DFT results

Within r2SCAN, a Ga atom (with a share of the trapped electrons; neighbours O at 1.83, 1.84 and 1.91 Å; nearest metal Ga at 2.45 Å; 1.44 Å from the defect) at an O vacancy (charge 0; the missing O was bonded to 1 In and 2 Ga; nearest metals Ga at 1.4 Å, Ga at 1.5 Å, In at 2.3 Å, In at 3.3 Å and In at 3.7 Å) in non-crystalline InGaZnO4 formed by cooling at 270 kelvin per picosecond (remark: such values missed their lab check; a learned potential made the glass; includes a lasting rearrangement of the glass; the sign means little, as η is near 1) is found to have a ⁷¹Ga QCC (C_Q) of 17.7 MHz and an EFG asymmetry parameter η of 0.86.